Calculated properties

crystal	space group	system	theory	result	measured
Ag5Au4Zn2	C2/m	-	DFT-r2SCAN	formation energy from the elements -0.10 eV per atom	-
CaGeSe<sub>2</sub>	P2<sub>1</sub>/c, No. 14	-	DD-RSH-CAM with spin-orbit coupling	offset of the lowest direct gap above the band gap calculated with DD-RSH-CAM 0.01 eV	-
HfSb	Cmcm, No. 63	-	DFT-r2SCAN	bulk modulus B<sub>0</sub> 105 GPa	-
CeTe<sub>2</sub>S	Cmcm, No. 63	-	r²SCAN+rVV10	crystallographic density D<sub>x</sub> 6.31 g/cm^3; energy relative to the most stable decomposition products -2 meV/atom; cohesive energy 4.51 eV per atom; density of states at the Fermi level 0.24 per eV per atom	-
Mg<sub>4</sub>Te<sub>3</sub>S	Pmm2, No. 25	-	HSE06 with spin-orbit coupling where it matters, averaged at 300 K, over all directions	HSE06 mean hole effective mass m<sub>h</sub>* 0.73 m₀	-
AlTaO<sub>4</sub>	Pbcn, No. 60	-	DFT-HSE06	formation energy from the elements -3.04 eV per atom	-
MgSeO<sub>4</sub>	Cmcm, No. 63	-	DFT-HSE06	calculated E<sub>g</sub> 4.94 eV	-
La<sub>4</sub>As<sub>3</sub>Se	I4/mmm, No. 139	-	r²SCAN+rVV10	G-modulus 44 GPa; Young's modulus 111 GPa	-
Ti<sub>2</sub>In<sub>2</sub>N	R-3m, No. 166	-	r²SCAN, at 300 K with vibrations	phonon-corrected volume V at 300 K from the r2SCAN meta-GGA 16.66 Å^3/atom	-
SrNiTeO<sub>6</sub>	P312, No. 149	-	DFT-HSE06	calculated E<sub>g</sub> (direct) 3.26 eV; calculated SOC-corrected band gap 3.20 eV	-
La<sub>4</sub>Ge<sub>3</sub>	I-43d, No. 220	no spin	DFT-r2SCAN	formation energy from the elements -0.98 eV per atom	-
wurtzite AlAs	P63mc	-	HSE06+D3	calculated E<sub>g</sub> (direct) 2.64 eV; calculated SOC-corrected band gap 2.27 eV; crystallographic density D<sub>x</sub> 3.82 g/cm^3; energy relative to the most stable decomposition products 7 meV/atom	AlAs (F-43m): density 3.7 g/cm³; AlAs (cubic, F-43m): band gap 2.16 eV (indirect); AlAs (phase not stated): smallest direct gap 3.13 eV (4 K)